Computed values

AgV4S8 (space group I-4m2) by r²SCAN+D3(BJ) → mean atomic volume 17.3 A^3/atom
IrAsTe (001) (space group P213), slab thickness = 15.4 Å by mBEEF (remark: doubtful: it includes the strain energy of another functional's geometry) → surface formation energy 1.11 J m⁻²
Au2PdCr (space group P4/mmm), neutral Au on the Pd site, 32 atoms per supercell, pure elements as reference by r²SCAN → ΔE_f 0.31 eV
Cu2NiMo (space group P4mm), Co dopant on a Ni site, 1 in every 8 substituted by r²SCAN → energy of substitution 0.33 eV